First-principles data

## Mg₆Ir₂Pd (P3̄m1)
r2SCAN results
atomic volume: 16.6 Å³ per atom

## Na5Co2O5 (C2/c)
r2SCAN+U results
heat of formation: -1.46 eV atom⁻¹

## K₂AuSb (Cmcm)
HSE06 results
computed energy band gap: 1.47 eV

## Mg5Rh6Sn (Cmmm)
r2SCAN results
number of electrons in occupied 4d states per Rh atom: 8.8
centroid of the occupied Rh 4d PDOS (EF = 0): -1.92 eV
number of electrons in occupied 5s states per Sn atom: 1.3
centroid of the occupied Sn 5s PDOS (EF = 0): -8.24 eV
number of electrons in occupied 5p states per Sn atom: 2.9
centroid of the occupied Sn 5p PDOS (EF = 0): -3.81 eV

## K₄Ru₂OF₁₀ (I4/mmm)
HSE06 results
computed minimum direct band gap: 1.95 eV
computed band gap including spin-orbit coupling: 1.91 eV

## Ca2Au4ZnGa3 (P-4m2)
r2SCAN results
Ca 3d partial density of states at the Fermi level per eV per Ca atom: 0.50
Au 5d partial density of states at the Fermi level per eV per Au atom: 0.10
Zn 3d partial density of states at the Fermi level per eV per Zn atom: 0.008
Ga 4s partial density of states at the Fermi level per eV per Ga atom: 0.051
Ga 4p partial density of states at the Fermi level per eV per Ga atom: 0.64

## LaRh4Sn6 (I-42m)
r2SCAN results
zz component of the La electric-field-gradient tensor in its principal axis system: 17.1 ×10²¹ V/m²
EFG asymmetry (La): 0.00
magnitude of CQ(La): 85.0 MHz
maximum lanthanum nuclear quadrupole resonance (NQR) frequency: 18.2 MHz
zz component of the Rh electric-field-gradient tensor in its principal axis system: -4.25 ×10²¹ V/m²
EFG asymmetry (Rh): 0.00

## CsTlZn₂Cl₆ (C2/c)
r2SCAN+rVV10 results
heat of formation: -1.57 eV atom⁻¹

## cubic CsFeO₂
r2SCAN+U results
linear pressure coefficient of Eg: 17.0 meV/GPa
computed band gap volume deformation potential: -1.40 eV
computed derivative of the smallest direct gap with respect to ln V: -1.41 eV
d ln μ/d ln V of the magnetic moment μ: 0.18
bulk modulus (K): 82.2 GPa

## Ce2Ir7 (R-3m)
r2SCAN results
d ln μ/d ln V of the magnetic moment μ: 10.4
bulk modulus (K): 233 GPa

## Y₄C (P3̄m1)
r2SCAN results
bare Drude plasma energy: 1.95 eV
lowest bare plasma energy over all polarisations: 0.60 eV
first (lowest) plasmon energy: 11.43 eV
fraction of incident sunlight absorbed by an opaque specimen: 55 %
T_lum (film thickness 10 nm): 32 %
hyperbolic window width: 0.00 eV

## Ti4Nb3Pd (Pmmm)
r2SCAN results
atomic volume: 16.9 Å³ per atom